Simulation summary

## gas-phase ligand exchange Rh(C2H4)2(acac) + Al(CH3)3 → Rh(C2H4)2(CH3) + Al(acac)(CH3)2, acac: acetylacetonate
PBE0-D3(BJ)//ωB97X-D3(BJ) results
remark: not checked against measurements
reaction enthalpy at 298 K: -90.1 kJ/mol

## gas-phase formation of Al(C$_2$H$_5$)$_2$I and C$_2$H$_6$ from Al(C$_2$H$_5$)$_3$ and HI by protonolysis
CCSD(T)//ωB97X-D3(BJ) results
reaction enthalpy at 298 K: -175.9 kJ/mol

## gas-phase reaction Ti(OEt)4 + H2 → TiH(OEt)3 + EtOH
ωB97M(2)//PBE0-D3(BJ) results
remark: not checked against measurements
reaction enthalpy at 298 K: 138.8 kJ/mol

## homogeneous gas reaction in which MoOCl$_3$ and AlI$_3$ swap ligands to yield MoOCl$_2$I and AlClI$_2$
PBE0-D3(BJ)//ωB97X-D3(BJ) results
remark: not checked against measurements
reaction enthalpy at 298 K: -18.9 kJ/mol

## the gas-phase protolysis ScCp3 + HCl → ScCp2Cl + CpH
ωB97M-V//ωB97X-D3(BJ) results
remark: this method missed its lab check on transition metals' reaction enthalpies
reaction enthalpy at 298 K: -96.0 kJ/mol
Gibbs energy of reaction at 100 °C and 1 bar: -118.9 kJ/mol
Gibbs energy of reaction at 200 °C and 1 bar: -124.5 kJ/mol
Gibbs energy of reaction at 300 °C and 1 bar: -129.9 kJ/mol
Gibbs energy of reaction at 400 °C and 1 bar: -135.0 kJ/mol

## formation of CoH(SiH$_3$)Cl$_2$ from CoCl$_2$ and SiH$_4$ by gas-phase oxidative addition
CCSD(T)//ωB97X-D3(BJ) results
remark: the same calculation in ωB97M-V missed its lab check on transition metals' reaction enthalpies; a large T1 diagnostic; a species has a lower, rearranged form; a species is a high-lying sextet, not what would really form
reaction enthalpy at 298 K: 304.4 kJ/mol

## gas-phase reaction cyclo[C(CH3)(SiH3)CHCHCHCH] → cyclo[C(SiH3)CHCHCHCH] + CH3
ωB97M(2)//PBE0-D3(BJ) results
remark: not checked against measurements
reaction enthalpy at 298 K: 308.6 kJ/mol

## gas-phase reaction CH3CH2C(O)CHCHCCH → CH2C(O)CHCHCCH + CH3
r²SCAN-D4//PBE0-D3(BJ) results
remark: not checked against measurements
reaction enthalpy at 298 K: 314.6 kJ/mol

## gas-phase reaction HfCl3(StBu) → HfCl3(SH) + Me2C=CH2
ωB97M-V//PBE0-D3(BJ) results
remark: not checked against measurements
reaction enthalpy at 298 K: 76.4 kJ/mol
Gibbs energy of reaction at 298 K and 1 bar: 19 kJ/mol
Gibbs energy of reaction at 500 K and 1 bar: -22 kJ/mol
Gibbs energy of reaction at 700 K and 1 bar: -63 kJ/mol

## gas-phase protolysis Ru(EtCp)(dmpd) + N2H4 → Ru(NH2NH)(EtCp) + Hdmpd, Hdmpd: 2,4-dimethyl-1,3-pentadiene, dmpd: 2,4-dimethylpentadienyl
PBE0-D3(BJ)//ωB97X-D3(BJ) results
remark: the same calculation in ωB97M-V missed its lab check on transition metals' reaction enthalpies
reaction enthalpy at 298 K: 153.8 kJ/mol

## gas-phase reaction CH3CCN(CH3)CH3 → CH3N(CH3)CCCH2 + H
CCSD(T)//PBE0-D3(BJ) results
remark: not checked against measurements
reaction enthalpy at 298 K: 369.0 kJ/mol

## gas-phase reaction Ti(N(CH3)2)3Cp → Ti(N(CH3)2)2Cp + N(CH3)2
ωB97M(2)//PBE0-D3(BJ) results
remark: not checked against measurements
reaction enthalpy at 298 K: 290.5 kJ/mol

## gas-phase reaction Al(C2H5)F2 → AlHF2 + C2H4
r²SCAN+rVV10//PBE0-D3(BJ) results
remark: the same calculation in ωB97M-V missed its lab check
reaction enthalpy at 298 K: 134.7 kJ/mol

## gas-phase ligand exchange IrCp(CO)2 + AlH3 → IrH(CO)2 + AlH2Cp
ωB97M-V//ωB97X-D3(BJ) results
remark: not checked against measurements
reaction enthalpy at 298 K: 118.5 kJ/mol
Gibbs energy of reaction at 100 °C and 1 bar: 101.2 kJ/mol
Gibbs energy of reaction at 200 °C and 1 bar: 96.3 kJ/mol
Gibbs energy of reaction at 300 °C and 1 bar: 91.4 kJ/mol
Gibbs energy of reaction at 400 °C and 1 bar: 86.5 kJ/mol

## gas-phase reaction MoO2(Me-amd)2 + NH3 → MoO2(NH2)(Me-amd) + HMe-amd, Me-amd: N,N'-dimethylacetamidinato
ωB97M-V//PBE0-D3(BJ) results
remark: not checked against measurements
reaction enthalpy at 298 K: 42.5 kJ/mol
Gibbs energy of reaction at 298 K and 1 bar: 30 kJ/mol
Gibbs energy of reaction at 500 K and 1 bar: 19 kJ/mol
Gibbs energy of reaction at 700 K and 1 bar: 7 kJ/mol

## gas-phase protolysis Pt(MeCp)(CH3)3 + H2O2 → Pt(MeCp)(CH3)2(OOH) + CH4
PBE0-D3(BJ)//ωB97X-D3(BJ) results
remark: the same calculation in ωB97M-V missed its lab check on transition metals' reaction enthalpies
reaction enthalpy at 298 K: -4.6 kJ/mol

## the gas-phase reaction TiHBr3 → TiBr2 + HBr
CCSD(T)//PBE0-D3(BJ) results
remark: not checked against measurements
reaction enthalpy at 298 K: 229.7 kJ/mol

## gas-phase reaction AsH2(NHMe) → AsH + MeNH2
ωB97M(2)//PBE0-D3(BJ) results
remark: not checked against measurements
reaction enthalpy at 298 K: 130.3 kJ/mol

## gas-phase reaction Nb(NEtMe)5 → NbH(NEtMe)4 + MeN=CHMe
ωB97M(2)//PBE0-D3(BJ) results
remark: not checked against measurements
reaction enthalpy at 298 K: 135.5 kJ/mol

## the gas-phase abstraction Ga(CH3)3 + H → Ga(CH2)(CH3)2 + H2
PW6B95-D3(BJ)//ωB97X-D3(BJ) results
reaction enthalpy at 298 K: -17.3 kJ/mol

## MoO$_2$I$_2$ + HI → MoO(OH)I$_3$ (addition, gas phase)
CCSD(T)//ωB97X-D3(BJ) results
remark: not checked against measurements
reaction enthalpy at 298 K: 9.9 kJ/mol

## gas-phase reaction ZrCp2(OiPr)2 → ZrCp2H(OiPr) + Me2CO
ωB97M(2)//PBE0-D3(BJ) results
remark: not checked against measurements
reaction enthalpy at 298 K: 179.1 kJ/mol

## homogeneous gas reaction in which BCl$_3$ and SiH$_4$ swap ligands to yield BHCl$_2$ and SiH$_3$Cl
PW6B95-D3(BJ)//ωB97X-D3(BJ) results
remark: not checked against measurements
reaction enthalpy at 298 K: -13.0 kJ/mol

## the gas-phase oxidative addition Rh(acac)(CO) + SiH2Cl2 → Rh(SiH2Cl)(acac)Cl(CO), acac: acetylacetonate
PW6B95-D3(BJ)//ωB97X-D3(BJ) results
remark: the same calculation in ωB97M-V missed its lab check on transition metals' reaction enthalpies
reaction enthalpy at 298 K: -116.7 kJ/mol

## gas-phase reaction Pt(CH3)2(cod) → Pt(CH3)2 + cod, cod: 1,5-cyclooctadiene
ωB97M-V//PBE0-D3(BJ) results
remark: not checked against measurements
reaction enthalpy at 298 K: 233.9 kJ/mol

## gas-phase reaction Sn(iPr)4 → SnH(iPr)3 + propene
CCSD(T)//PBE0-D3(BJ) results
remark: not checked against measurements
reaction enthalpy at 298 K: 93.6 kJ/mol

## gas-phase reaction AlHMe2 + NH3 → AlMe2(NH2) + H2
PBE0-D3(BJ) results
remark: not checked against measurements
reaction enthalpy at 298 K: -83.0 kJ/mol
reaction entropy at 298 K and 1 bar: -34 J/(mol K)

## the gas-phase reaction GeH3Ph → GeH2 + C6H6
CCSD(T)//PBE0-D3(BJ) results
remark: not checked against measurements
reaction enthalpy at 298 K: 136.5 kJ/mol

## gas-phase reaction B(OiPr)3 + H2O → B(OH)(OiPr)2 + iPrOH
PBE0-D3(BJ) results
remark: not checked against measurements
reaction enthalpy at 298 K: 5.7 kJ/mol
reaction entropy at 298 K and 1 bar: 44 J/(mol K)

## gas-phase reaction Al(C2H5)2(hfac) → Al(C2H5)(hfac) + C2H5, hfac: hexafluoroacetylacetonate
ωB97M-V//PBE0-D3(BJ) results
remark: not checked against measurements
reaction enthalpy at 298 K: 236.6 kJ/mol

## the gas-phase protolysis SiH(CH3)3 + HCl → SiHCl(CH3)2 + CH4
ωB97M-V//ωB97X-D3(BJ) results
reaction enthalpy at 298 K: -107.8 kJ/mol
Gibbs energy of reaction at 100 °C and 1 bar: -109.2 kJ/mol
Gibbs energy of reaction at 200 °C and 1 bar: -109.3 kJ/mol
Gibbs energy of reaction at 300 °C and 1 bar: -109.3 kJ/mol
Gibbs energy of reaction at 400 °C and 1 bar: -109.1 kJ/mol

## WOCl$_4$ + SiH$_2$Cl$_2$ → W(SiH$_2$ClO)Cl$_5$ (addition, gas phase)
r²SCAN-D4//ωB97X-D3(BJ) results
remark: not checked against measurements
reaction enthalpy at 298 K: -11.8 kJ/mol